DFT results

We ran PBEsol ΔSCF on r2SCAN geometries on gallium-site aluminum neighboring gallium-site zirconium in beta-gallium oxide (C2/m) (charge +1, on the Ga site with 6 O at 1.94 to 2.07 Å, atom: O with 1 Ga at 1.87 Å, 1 Al at 1.91 Å and 1 Zr at 2.02 Å, 1.9 Å from the defect) (remark: such values missed their lab check) and found that its O 1s binding energy shift with respect to the corresponding site in the pristine bulk is 0.63 eV and its ΔEB(O 1s) relative to the perfect-crystal O site average is 0.41 eV. We ran r2SCAN+rVV10 on the reaction WCl5 → WCl4* + Cl* (dissociative adsorption) on bare α-Al2O3(0001) (1.37 nm² cell) (remark: not checked against measurements; includes a rearrangement of the surface) and found that its initial-state adsorption energy ΔE_ads (negative if energetically favourable) is -3.15 eV. We ran transition-state theory on r2SCAN+rVV10 on the reaction O-AlEt2* + H2O → O-AlEt(OH)* + C2H6 (co-reactant's ligand exchange; following O-H* + AlEt3 → O-AlEt2* + C2H6; the grafted Al is bonded to two O of the surface) on hydroxylated m-HfO2(001) surface with 7.6 nm⁻² of bridging OH (slab area 1.06 nm² per cell) (remark: this method missed its lab check on barriers; the barrier may be largely the molecule's release from another site) and found that its log10 of the reaction rate per free site (s⁻¹) from the gas phase at 1 Torr and 300 °C is 4.5, its log10 of the reaction rate per free site (s⁻¹) from the gas phase at 1 Torr and 400 °C is 4.0, its base-10 log of the elementary-step rate constant, in s⁻¹, from the adsorbed initial state at 100 °C is 3.6, its base-10 log of the elementary-step rate constant, in s⁻¹, from the adsorbed initial state at 200 °C is 5.3, its base-10 log of the elementary-step rate constant, in s⁻¹, from the adsorbed initial state at 300 °C is 6.4 and its base-10 log of the elementary-step rate constant, in s⁻¹, from the adsorbed initial state at 400 °C is 7.1. When an O atom (of a hydroxyl; neighbours Zn at 1.91 Å (which has 3 O), Zn at 1.95 Å (4 O); H at 0.968 Å; 0.97 Å from the defect) at interstitial H (charge +1; as a hydroxyl; nearest metals Zn at 2.5 Å, Zn at 2.6 Å, Ga at 3.3 Å, Zn at 3.4 Å and In at 3.4 Å) in reduced-density amorphous InGaZnO4 (ρ = 5.24 g cm⁻³) (broadened by 1 eV, energy scale aligned to the experimental peak of ZnO) is calculated with r2SCAN with a full core hole (remark: not checked against measurements; a learned potential made the glass; includes a lasting rearrangement of the glass), the X-ray absorption cross-section σ at O K-edge peak 1 of 2 is 1.81 Mb and the σ_peak (O K-edge, 2nd of 2 peaks) is 0.65 Mb.